CuNiO2 (No. 12), under biaxial strain of +1% in the (001) plane | HSE06 (remark: doubtful) | computed band gap: 2.43 eV [measured: CuNiO2 (phase not stated): band gap 2.4 eV (sol-gel film on p-Si)]
CdIn2O4 (P-42m) | MS2 | computed band gap: 0.92 eV
body-centered cubic sodium, under biaxial strain of -1.5% in the (111) plane | PBEsol | computed band gap: 0.00 eV [measured: unstrained Na (bcc, Im-3m): band gap 0 eV (a metal, no gap)]
wurtzite cadmium selenide (No. 186), under biaxial strain of +2% in the (10-10) plane | B1WC | computed band gap: 1.30 eV [measured: unstrained CdSe (hexagonal, P63mc): band gap 1.74 eV]
TiSi2C3 (Pmm2) | TPSSh | computed band gap: 1.83 eV
PrAuSi (P63mc) | r²SCAN | computed band gap: 0.00 eV
Ti2As3S (No. 99) | HSE06 | computed band gap: 0.00 eV
MgPb2S2Se (No. 139) | PBE0 | computed band gap: 2.24 eV